BEEF-vdW on rev-vdW-DF2 geometries predicts that an ordered monolayer of the thiol C4H10S (R-SH → RS* + H*, R = butyl, H* on a surface anion) on bare wurtzite ZnO(10-10) (remark: not checked against measurements; a small difference, which magnifies errors) has an energy change per molecule added on taking the packing density from 2.98 to 3.98 per nm² (negative if energy is released) of -2.0 eV and an energy change per molecule added on taking the packing density from 3.98 to 4.47 per nm² (negative if energy is released) of -1.0 eV.

optB88-vdW//r2SCAN+rVV10 predicts that an inhibitor layer of imidazole (bound by imidazole → C3H3N2* + H*, opening a bond of the surface) on a-Si3N4 surface bearing 4.3 NH2 groups and 4.3 NH groups per nm² (simulation cell cross-section 1.16 nm²) (remark: r2SCAN+rVV10 missed its lab check on layers' densities and losses; one more molecule would fit; one patch of a glass that a learned potential made; sensitive to the site; the slab has a lower form; this layer may not form) has a reaction energy per newly adsorbed molecule as the surface density rises from 0.9 to 1.7 molecules/nm² of -1.32 eV and a reaction energy per newly adsorbed molecule as the surface density rises from 1.7 to 2.6 molecules/nm² of -0.24 eV.

rev-vdW-DF2//r2SCAN+rVV10 gives an inhibitor layer of 1,2-ethanedithiol (bound by ethanedithiol + OH* → C2H5S2* + H2O) on a-HfO2 with a surface OH coverage of 6.7 per nm² (simulation cell cross-section 1.19 nm²) (remark: r2SCAN+rVV10 missed its lab check on layers' densities and losses; one patch of a glass that a learned potential made) a reaction energy per newly adsorbed molecule as the surface density rises from 0 to 0.8 molecules/nm² of -0.18 eV, a reaction energy per newly adsorbed molecule as the surface density rises from 0.8 to 1.7 molecules/nm² of -0.12 eV and a reaction energy per newly adsorbed molecule as the surface density rises from 1.7 to 2.5 molecules/nm² of -0.46 eV.

optB88-vdW on rev-vdW-DF2 geometries predicts that an ordered monolayer of the amine C4H11N (R-NH2 → RNH2*, R = butyl) on bare Mo(110) (remark: not checked against measurements; a small difference, which magnifies errors) has an energy change per molecule added on taking the packing density from 3.58 to 4.09 per nm² (negative if energy is released) of -0.8 eV and an energy change per molecule added on taking the packing density from 4.09 to 4.77 per nm² (negative if energy is released) of -1.4 eV.

optB88-vdW on rev-vdW-DF2 geometries gives an ordered monolayer of the phosphonic acid C8H19O3P (R-PO(OH)2 → RPO3* + H2, R = octyl) on unmodified copper (111) (remark: not checked against measurements; a small difference, which magnifies errors) an energy change per molecule added on taking the packing density from 3.64 to 4.55 per nm² (negative if energy is released) of -3.4 eV.

r2SCAN+rVV10 gives an inhibitor layer of aniline (bound by aniline + F* → C6H6N* + HF) on amorphous SiO2 with 4.1 F per nm² (1.45 nm² cell) (remark: this method missed its lab check on layers' densities and losses; one patch of a glass that a learned potential made; the slab has a lower form; this layer may not form) a reaction energy per newly adsorbed molecule as the surface density rises from 0 to 0.7 molecules/nm² of 0.64 eV, a reaction energy per newly adsorbed molecule as the surface density rises from 0.7 to 1.4 molecules/nm² of 0.37 eV, a reaction energy per newly adsorbed molecule as the surface density rises from 1.4 to 2.1 molecules/nm² of 0.56 eV and a reaction energy per newly adsorbed molecule as the surface density rises from 2.1 to 2.8 molecules/nm² of 0.57 eV.

rev-vdW-DF2//r2SCAN+rVV10 gives an inhibitor layer of pentanenitrile (bound by BuCN + H* → C5H10N*) on a-Al2O3 with a surface OH coverage of 7.2 per nm² (simulation cell cross-section 1.11 nm²) (remark: r2SCAN+rVV10 missed its lab check on layers' densities and losses; one patch of a glass that a learned potential made; sensitive to the site; the slab has a lower form; this layer may not form) a reaction energy per newly adsorbed molecule as the surface density rises from 0 to 0.9 molecules/nm² of -1.03 eV, a reaction energy per newly adsorbed molecule as the surface density rises from 0.9 to 1.8 molecules/nm² of -1.25 eV, a reaction energy per newly adsorbed molecule as the surface density rises from 1.8 to 2.7 molecules/nm² of -0.84 eV, a reaction energy per newly adsorbed molecule as the surface density rises from 2.7 to 3.6 molecules/nm² of -1.34 eV, a reaction energy per newly adsorbed molecule as the surface density rises from 3.6 to 4.5 molecules/nm² of -0.69 eV and a reaction energy per newly adsorbed molecule as the surface density rises from 4.5 to 5.4 molecules/nm² of -0.10 eV.

rev-vdW-DF2 predicts that an ordered monolayer of the carboxylic acid C13H26O2 (R-COOH → RCOO* + ½ H2, R = dodecyl) on bare Co(0001) (remark: not checked against measurements; a small difference, which magnifies errors) has an energy change per molecule added on taking the packing density from 3.81 to 4.76 per nm² (negative if energy is released) of -2.0 eV and an energy change per molecule added on taking the packing density from 4.76 to 5.44 per nm² (negative if energy is released) of -1.7 eV.